HISS run on Cd5SeTe4(100) slab (Imm2), film 9.1 angstroms in thickness finished: CBM depth below vacuum = 3.67 eV
SCAN+rVV10 run on ZrAgAl (P63/mmc), Hg substituting for Al, 1 in 12 (remark: doubtful: it includes the strain energy of another functional's geometry) finished: substitutional energy = 0.52 eV
rVV10 run on Sb4Te3 (R-3m), Se dopant on a Te site (site 1 of 3), 4.17% Se substitution finished: unit-cell parameter a = 4.395 Å, c-axis length = 84.52 Å, average of the 6 shortest interatomic distances from the doping site = 3.150 Å, ΔV/V (per-atom volumes) = -0.475 %
BEEF-vdW run on FeCo4 (P-3m1) finished: mean density of states in a window of roughly ±0.2 eV centred on EF = 0.952 states/eV per atom, spin polarization ratio near the Fermi energy = -59.94 %, largest local magnetic moment (spin contribution) = 2.356 μ_B
r2SCAN+SOC run on LaAu4ZnAl2 (R-3m), neutral Al antisite on the Au site (4-fold site), simulation box of 32 atoms finished: mean density of states in a window of roughly ±0.4 eV centred on EF = 0.372 states/eV per atom
HSE03 run on Mg2AgGa8 (P4/mmm), neutral Ag-on-Ga antisite (site 2 of 3), 33-atom cell finished: mean density of states in a window of roughly ±0.4 eV centred on EF = 0.320 states/eV per atom
PET-OMAD-S (machine-learned potential) run on RuPdAs (F-43m) finished: bulk modulus K = 190 GPa
r2SCAN meta-GGA run on Pt3Al (P4/mbm), Pb substituting for Al, 1 in 8 finished: substitutional energy = 2.91 eV
r2SCAN meta-GGA run on Zr3PtPd2Zn3 (P31m), Ag dopant on a Pd site, site fraction 1/6 finished: substitutional energy = 1.52 eV
r2SCAN+D3(BJ) run on ReCl2Br2 (Immm), neutral Cl antisite on the Br site (site 1 of 2), simulation box of 30 atoms finished: mean outward NN displacement Δr around the defect = 0.000 Å, maximum host-atom displacement Δr_max = 0.025 Å
r2SCAN meta-GGA run on TiV3O6 (R3m), neutral C at an interstitial site, simulation box of 30 atoms finished: maximum host-atom displacement Δr_max = 0.782 Å
r2SCAN meta-GGA run on Ba4MgIn(110) slab (P4/mmm), film 9.0 angstroms in thickness (remark: doubtful) finished: mean density of states in a window of roughly ±0.2 eV centred on EF = 1.101 states/eV per atom
r2SCAN meta-GGA run on Pu2Rh2In(100) slab (P4/mbm), film 11.1 angstroms in thickness finished: mean density of states in a window of roughly ±0.2 eV centred on EF = 1.213 states/eV per atom, spin polarization ratio near the Fermi energy = 58.69 %, largest local magnetic moment (spin contribution) = 4.891 μ_B
HSE03 run on Y2NiSi2 (C2/m) finished: mean density of states in a window of roughly ±0.2 eV centred on EF = 0.654 states/eV per atom
MACE-MPA-0 (machine-learned potential) run on Ti2WRu(110) slab (P4/mmm), film 4.3 angstroms in thickness finished: surface energy γ = 2.30 J m⁻²
WC run on HfTiN2(010) slab (Pmmn), film 8.7 angstroms in thickness finished: mean density of states in a window of roughly ±0.2 eV centred on EF = 0.413 states/eV per atom